PbPoSr₃Te₃ [Pm3̄m, No. 221] by r²SCAN+rVV10 → formation enthalpy -1.57 eV per atom
Cr2W2O9 [P21/c] by r²SCAN → formation enthalpy -2.21 eV per atom
Co₆PdPt [P6̄m2, No. 187], (101̄0) face by r²SCAN → surface energy 2.01 J/m^2
FeIrMn₃Pd₃ [P4mm, No. 99] by r²SCAN (remark: the magnetic order is undecided) → net spin moment 1.02 μB/atom